According to revTPSS, CaGeP2O8 (space group C2/m) (remark: doubtful: it includes the strain energy of another functional's geometry) has a formation energy per atom of -2.30 eV/atom.
At the r²SCAN+SOC level, rhombohedral TiTa3V2N6 (space group R32) shows a formation energy per atom of -1.32 eV/atom.
According to GGA-PBEsol, tetragonal Lu2PtO2 (space group I4/mmm) has a formation energy per atom of -2.55 eV/atom.
According to r²SCAN, InAl3AsP3 (space group R3m) has a formation energy per atom of -0.61 eV/atom.